| Crystal | Space group | System | Method | Remark | Result |
|---|---|---|---|---|---|
| dissociative electron attachment to gas-phase CFCl yielding F⁻ and CCl | - | - | ωB97M-V//ωB97X-D3(BJ) | not checked against measurements | thermochemical threshold energy at 0 K 1.69 eV |
| monoclinic HfO2 | P21/c | Ti on Hf's site next to a vacancy of O, charge -1, spin 1/2, on the O site with 3 Hf at a mean 2.08 Å, about C1 symmetry, nucleus: O with 3 Hf at 2.10 to 2.18 Å and 1 Ti at 2.41 Å, 2.41 Å from the atom with the most spin | PBEsol on HSE06 geometries | - | isotropic ¹⁷O hyperfine coupling a -3.16 MHz; axial ¹⁷O hyperfine coupling b (A∥ = a + 2b) -0.74 MHz; quadrupole coupling eQVzz/h of ¹⁷O -0.84 MHz; net spin on the atom (in its Voronoi cell) 0.009 electrons |